DFT results

According to optB88-vdW, WMo5 (P4/mmm) has a near-Fermi-level density of states (DOS, window half-width ≈ 0.4 eV) of 0.622 states/eV per atom.
At the DFT-PBEsol level, Au2Ag7In2Sn (Amm2) shows a near-Fermi-level density of states (DOS, window half-width ≈ 0.4 eV) of 0.269 states/eV per atom and a mixing energy relative to Au2Ag7Sn3 and Au2Ag7In3 in the Amm2 structure of 3.398 meV atom⁻¹.
At the DFT (LDA) level, TaNb3N4 (P-6m2) shows a near-Fermi-level density of states (DOS, window half-width ≈ 0.4 eV) of 0.119 states/eV per atom.
According to GFN1-xTB (tight binding), a neutral vacant Ti site (site 1 of 2) in Ti3LiS6 (P-3m1) (calculated in a cell of 30 atoms) (remark: doubtful: it relaxed to a cell whose proportions differ from the given one's by over 8%) has a near-Fermi-level density of states (DOS, window half-width ≈ 0.4 eV) of 1.062 states/eV per atom.
According to DFT-PBE, Ge substituting for As in Al3N2As (Cm) (1 in 5) has a near-Fermi-level density of states (DOS, window half-width ≈ 0.4 eV) of 0.085 states/eV per atom.
At the DFT (LDA) level, substitutional Fe on the Pt site in PtNi (R-3m) (site fraction 1/16) shows a near-Fermi-level density of states (DOS, window half-width ≈ 0.4 eV) of 1.392 states/eV per atom, a spin polarization ratio near the Fermi energy of -40.77 %, a net magnetic moment of the simulation cell (spin only) of 16.74 μB and a maximum site-projected spin moment of 2.615 μB.
According to DFT-PBEsol, a neutral Cu vacancy in Cu3Sn (P63/mmc) (24-atom cell) has a near-Fermi-level density of states (DOS, window half-width ≈ 0.4 eV) of 0.287 states/eV per atom.
At the DFT-PBEsol level, substitutional W on the Ti site in ordered Zr0.5Ti0.5C (R-3m) (dopant: W, 14.3%) shows a near-Fermi-level density of states (DOS, window half-width ≈ 0.4 eV) of 0.213 states/eV per atom.